DFT results

DFT-PBEsol run on TiRu3P2 (Pmc21) (remark: without LO-TO splitting) finished: top optical phonon = 486 cm-1
DFT-PBEsol run on Y4ScAlO9 (P21/c) (remark: doubtful) finished: hole mass (harmonic mean over directions) = 4.412 m_e
DFT (r2SCAN) run on LiRbGeF6(11-20) slab (P312, trigonal), 7.8 Å thick finished: mean distance to the nearest neighbour = 1.854 Å, distance between the film's outermost nuclei = 7.675 Å, shortest distance between two atoms = 1.682 Å
DFT (LDA) run on PbSrSe2(1 1 0) slab (P4/mmm, tetragonal), 15.4 Å thick finished: ionization energy = 4.58 eV
v2-sregTM run on Ga3InAg4La2 (P-4m2, tetragonal), point defect Si_In, 1-in-4 replacement finished: density of states within about 0.4 eV of the Fermi level = 0.584 states/eV per atom
HSE06+D3(BJ) run on ZrTe3 (P2_1/m, monoclinic), 2D slab, 3 ML (remark: doubtful) finished: work function = 4.90 eV
DFT (LDA) run on TeSeF (P-1, triclinic) (remark: doubtful: it includes the strain energy of another functional's geometry) finished: energy of formation = -0.87 eV/atom
r2SCAN+rVV10 run on Al3Rh(0001) slab (P6_3/mmc, hexagonal), 11.6 Å thick (remark: doubtful: it includes the strain energy of another functional's geometry) finished: surface energy = 1.71 J/m2
DFT (r2SCAN) run on MoRu4Co (P-6m2), (11-20) surface, 8.1 Å film finished: mean distance to the nearest neighbour = 2.536 Å, distance between the film's outermost nuclei = 6.772 Å, shortest distance between two atoms = 2.392 Å
hybrid DFT (HSE06) run on CuLuO3(1 0 0) slab (Pnma, orthorhombic), 9.1 Å thick finished: surface energy = 1.03 J/m2
HSEsol run on Rh2PdCu9 (P4/mmm), Ni substituting for Cu (site 3 of 4), 1 in 36 finished: density of states within about 0.4 eV of the Fermi level = 0.441 states/eV per atom
SOGGA run on SnIr (P-3m1, trigonal), point defect Ti_Sn, 1-in-18 replacement finished: density of states within about 0.4 eV of the Fermi level = 0.457 states/eV per atom
hybrid DFT (HSE06) run on AuTa4C3 (P6_3/mmc, hexagonal), point defect In_Au, doped with 16.7% indium finished: density of states within about 0.4 eV of the Fermi level = 0.303 states/eV per atom
DFT (r2SCAN) run on Pt3Mo(1 0 0) slab (I4/mmm, tetragonal), 5.8 Å thick finished: surface energy = 2.55 J/m2
HSE06+D3(BJ) run on Bi4As2S3 (P-3m1, trigonal) finished: computed widest gap near the Fermi level = 0.920 eV, computed gap between filled and empty levels = 0.920 eV
DFT (LDA) run on CsHSe (P21/m) (remark: doubtful: it includes the strain energy of another functional's geometry) finished: energy of formation = -0.73 eV/atom; vs measured: CsHSe (Pm-3m): formation enthalpy -36.7 kcal/mol (298 K)
DFT (r2SCAN) run on Mo6W5V(0 0 1) slab (Immm, orthorhombic), 19.9 Å thick finished: computed band gap = 0.00 eV
SOGGA run on ε-Ni3N, point defect C_N, 1-in-6 replacement finished: density of states within about 0.4 eV of the Fermi level = 0.721 states/eV per atom
DFT (r2SCAN) run on Ni3ZrSi2 (P6/mmm, hexagonal), point defect Ti_Zr, 1-in-6 replacement finished: density of states within about 0.4 eV of the Fermi level = 0.506 states/eV per atom, spin polarisation near the Fermi level = -4.38 %, net spin moment of the cell = 10.47 μB, largest spin moment on one atom = 1.141 μB
MS1 run on Mo3W(1 1 0) slab (Fm-3m, cubic), 4.4 Å thick finished: computed band gap = 0.00 eV
DFT (r2SCAN) run on Co5Ta(1 0 0) slab (Cmmm, orthorhombic), 5.3 Å thick finished: density of states within about 0.2 eV of the Fermi level = 0.765 states/eV per atom, spin polarisation near the Fermi level = -29.90 %, largest spin moment on one atom = 1.981 μB
DFT (r2SCAN) run on AlZn2Rh4Hf (P4/mmm, tetragonal), point defect Cd_Al, 1-in-4 replacement finished: lattice constant a = 4.323 Å, lattice constant c = 6.139 Å, mean distance from the doped site to its 8 nearest neighbours = 2.689 Å, change in volume per atom = 1.372 %
PBEsol+D3 run on Na2AgTlF6 (R3), neutral Na vacancy (site 2 of 2), 30-atom cell finished: net spin moment of the cell = 0.996 μB, largest spin moment on one atom = 0.423 μB
r2SCAN+SOC run on PdTa(1 0 0) slab (P4/nmm, tetragonal), 4.9 Å thick finished: surface energy = 2.67 J/m2
r2SCAN+rVV10 run on Sn3Y4La2O2(1 0 1) slab (I4/mmm, tetragonal), 4.6 Å thick finished: density of states within about 0.2 eV of the Fermi level = 0.791 states/eV per atom
BLYP run on PdPtCu5 (Cm) finished: density of states within about 0.4 eV of the Fermi level = 0.355 states/eV per atom
DFT (r2SCAN) run on NiCoV2Si2(11-20) slab (R-3m, rhombohedral), 5.7 Å thick finished: computed band gap = 0.00 eV
DFT (r2SCAN) run on AuAg2In4 (P-1) finished: volume = 22.5 Å³/atom
HSEsol run on GaNb2C MAX phase, point defect Fe_Ga, doped with 12.5% iron (remark: doubtful) finished: net spin moment of the cell = 2.857 μB
DFT (r2SCAN) run on CdZnSeTe (R3m), P substituting for Se, 14.3% P finished: lattice constant a = 4.240 Å, lattice constant c = 21.73 Å, mean distance from the doped site to its 4 nearest neighbours = 2.377 Å, change in volume per atom = -1.918 %
hybrid DFT (HSE06) run on Al4Cu2Co(0 1 0) slab (Cm, monoclinic), 5.5 Å thick finished: computed band gap = 0.00 eV
DFT-PBEsol run on NbNi8 (I4/mmm), (100) surface, 7.5 Å film finished: mean distance to the nearest neighbour = 2.420 Å, distance between the film's outermost nuclei = 6.163 Å, shortest distance between two atoms = 2.364 Å